formula, symmetry, case, expt., method, remark, E_surf [J/m^2]
HfZrO4, Pc, "(010) surface, 10.1 Å film", -, PET-OMat-S (machine-learned potential), -, 1.66
NbMo5, Cmmm, "(010) surface, 13.3 Å film", -, PET-OMAD-S (machine-learned potential), -, 3.04
C54 titanium disilicide, Fddd, "(0 1 0) surface, 10.2 Å film", -, PET-OMAD-S (machine-learned potential), -, 2.21
Pt, Fm-3m, "(001) surface, 7.9 Å film", Pt (Fm-3m): mean surface energy 2.28 J/m² (polycrystal), r2SCAN+SOC, -, 2.08
layered hexagonal aluminium nitride, -, "(0001) surface, 6.3 Å film", -, DFT-LDA, doubtful: it includes the strain energy of another functional's geometry, 1.15
AgAu2CuSn2, Immm, "(1 0 0) surface, 8.0 Å film", -, GGA-PBE, -, 0.64
η-AuSn4, Ccce, "(1 1 0) surface, 8.7 Å film", -, GGA-PBE, -, 0.39
vacancy-ordered double perovskite Cs2SnCl6, Fm-3m, "(110) surface, 3.7 Å film", -, PBEsol+D3(BJ), doubtful: it includes the strain energy of another functional's geometry, 0.27
niobium(III) nitride, I4_1md, "(1 1 0) surface, 7.2 Å film", -, PET-OMat-S (machine-learned potential), -, 2.57
calcium zirconium trioxide, P3m1, "(11-20) surface, 5.3 Å film", -, GGA-PBE, -, 1.07
ordered Ga0.5Al0.5As, R3m, "(11-20) surface, 8.0 Å film", -, BLYP, doubtful: it includes the strain energy of another functional's geometry, 0.51
As2K2Ni, Cmcm, "(1 0 0) surface, 9.6 Å film", -, GGA-PBE, doubtful: it includes the strain energy of another functional's geometry, 0.37